MACE-MPA-0 (machine-learned potential) predicts that V4W (I4/m, tetragonal) has a stiffness matrix element C44 of 36.71 GPa, a Poisson's ratio (Voigt–Reuss–Hill average) of 0.387, a longitudinal wave velocity of the polycrystalline aggregate of 5.518 km s⁻¹, a polycrystalline transverse sound velocity of 2.366 km s⁻¹ and an elastic Debye temperature θ_D of 330.7 K.